First-principles data

Within rev-vdW-DF2, the reaction Mo(CH2CHCH2)Cp(CO)* → MoCp(CO)* + CH2CHCH2* on Mo(110) (remark: this method missed its lab check) is found to have a forward barrier Ea,fwd, referenced to the adsorbed reactant of 0.28 eV.

the reaction Ru(CH3C(CH2)CC(CH2)CH3)(EtCp)* → Ru(EtCp)* + CH3C(CH2)CC(CH2)CH3* on Ru(10-11) was studied in RPBE//rev-vdW-DF2, where its forward barrier Ea,fwd, referenced to the adsorbed reactant equals 0.28 eV.

the reaction SiH3Cl* → SiH3* + Cl* on Ni/Si-terminated NiSi(111) was studied in optB88-vdW//rev-vdW-DF2 (remark: the same calculation in rev-vdW-DF2 missed its lab check; a lower path, on which other bonds change too, may exist), where its forward barrier Ea,fwd, referenced to the adsorbed reactant equals 0.55 eV and its apparent activation energy relative to the gas-phase reactant equals 0.14 eV.

Within RPBE//rev-vdW-DF2, the H-transfer step from adsorbed CH2C to the Ni(111) surface, CH2C* → CHC* + H* is found to have a forward barrier Ea,fwd, referenced to the adsorbed reactant of 1.01 eV.

the reaction NH3* → NH2* + H* on Co(0001) was studied in r2SCAN+rVV10//rev-vdW-DF2 (remark: the same calculation in rev-vdW-DF2 missed its lab check), where its forward barrier Ea,fwd, referenced to the adsorbed reactant equals 1.14 eV and its apparent activation energy relative to the gas-phase reactant equals 0.16 eV.

Within optB88-vdW//rev-vdW-DF2, the reaction CH3C(CH2)NH2* → CH2C(CH2)NH2* + H* on Si-terminated CoSi2(111) (remark: the same calculation in rev-vdW-DF2 missed its lab check) is found to have a forward barrier Ea,fwd, referenced to the adsorbed reactant of 0.84 eV and an apparent activation energy relative to the gas-phase reactant of -0.32 eV.

the elementary step CH3OH* + * → CH3* + OH* on Ir(111) was studied in r2SCAN+rVV10//rev-vdW-DF2 (remark: the same calculation in rev-vdW-DF2 missed its lab check), where its forward barrier Ea,fwd, referenced to the adsorbed reactant equals 2.31 eV and its apparent activation energy relative to the gas-phase reactant equals 1.41 eV.

Within r2SCAN+rVV10//rev-vdW-DF2, the H-transfer step from adsorbed CH3CHC(O)CHCHC to the Rh(211) surface, CH3CHC(O)CHCHC* → CH2CHC(O)CHCHC* + H* (remark: the same calculation in rev-vdW-DF2 missed its lab check; the slab's lower magnetic state isn't used) is found to have a forward barrier Ea,fwd, referenced to the adsorbed reactant of 0.25 eV.